LiLa2HO3 (Immm) was studied in r²SCAN, where its Li-projected ⟨ω_ph⟩ equals 447 cm⁻¹, its La-projected ⟨ω_ph⟩ equals 137 cm⁻¹, its O-projected ⟨ω_ph⟩ equals 323 cm⁻¹ and its H-projected ⟨ω_ph⟩ equals 1025 cm⁻¹.

Within r²SCAN, Ba3SrIrO6 (R-3c) is found to have a Ba-projected ⟨ω_ph⟩ of 103 cm⁻¹, a Sr-projected ⟨ω_ph⟩ of 161 cm⁻¹, an Ir-projected ⟨ω_ph⟩ of 175 cm⁻¹ and an O-projected ⟨ω_ph⟩ of 350 cm⁻¹.

Sc5SiS4 (I4/m) was studied in r²SCAN, where its Sc-projected ⟨ω_ph⟩ equals 189 cm⁻¹, its Si-projected ⟨ω_ph⟩ equals 329 cm⁻¹ and its S-projected ⟨ω_ph⟩ equals 258 cm⁻¹.

HfTiS4 (C2/m) was studied in r2SCAN+rVV10, where its Hf-projected ⟨ω_ph⟩ equals 109 cm⁻¹, its Ti-projected ⟨ω_ph⟩ equals 189 cm⁻¹ and its S-projected ⟨ω_ph⟩ equals 258 cm⁻¹.

rocksalt YAs was studied in r²SCAN, where its Y-projected ⟨ω_ph⟩ equals 144 cm⁻¹ and its As-projected ⟨ω_ph⟩ equals 160 cm⁻¹.

α-Ga4GeO8 (C2/m) was studied in r²SCAN, where its Ga-projected ⟨ω_ph⟩ equals 249 cm⁻¹, its Ge-projected ⟨ω_ph⟩ equals 275 cm⁻¹ and its O-projected ⟨ω_ph⟩ equals 500 cm⁻¹.

Within r²SCAN, KCaF3 (Pnma) is found to have a K-projected ⟨ω_ph⟩ of 120 cm⁻¹, a Ca-projected ⟨ω_ph⟩ of 252 cm⁻¹ and a F-projected ⟨ω_ph⟩ of 224 cm⁻¹.

Within r2SCAN+rVV10, ZnSnSbP (I212121) is found to have a Zn-projected ⟨ω_ph⟩ of 143 cm⁻¹, a Sn-projected ⟨ω_ph⟩ of 131 cm⁻¹, a Sb-projected ⟨ω_ph⟩ of 129 cm⁻¹ and a P-projected ⟨ω_ph⟩ of 273 cm⁻¹.